[DFT (r2SCAN)] AgPbF6 [P-1]: density = 5.81 g/cm³, cohesive energy = 3.15 eV/atom
[DFT (r2SCAN)] monoclinic Be₂NiW₂Si [C2/m, monoclinic]: density = 11.63 g/cm³, energy above competing phases = -74 meV/atom, cohesive energy = 5.91 eV/atom, states at Fermi level = 0.14 per eV per atom
[r2SCAN+D4] monoclinic LiAsTeS [P2₁/m, monoclinic]: density = 4.12 g/cm³, energy above competing phases = 32 meV/atom
[DFT (PBE)] cubic Cr₂BaO₄ [Fd-3m, cubic]: density = 5.36 g/cm³, cohesive energy = 5.27 eV/atom [experiment: Cr2BaO4 (orthorhombic): density 4.9 g/cm³]
[DFT (r2SCAN)] hexagonal Al₃FeY₃Ge₂ [P-62m, hexagonal]: density = 5.19 g/cm³, energy above competing phases = -8 meV/atom, cohesive energy = 4.66 eV/atom, states at Fermi level = 0.09 per eV per atom
[r2SCAN+U] orthorhombic CrTiO₄H [Pmc2₁, orthorhombic]: density = 4.04 g/cm³, energy above competing phases = 15 meV/atom
[DFT (r2SCAN)] tetragonal AlAgTi₂ [P4/mmm, tetragonal]: density = 5.77 g/cm³, energy above competing phases = 49 meV/atom, cohesive energy = 4.16 eV/atom, states at Fermi level = 0.58 per eV per atom
[DFT (r2SCAN)] tetragonal Pd₂CoZr₆ [I4/mcm, tetragonal]: density = 7.73 g/cm³, cohesive energy = 5.59 eV/atom, states at Fermi level = 1.033 per eV per atom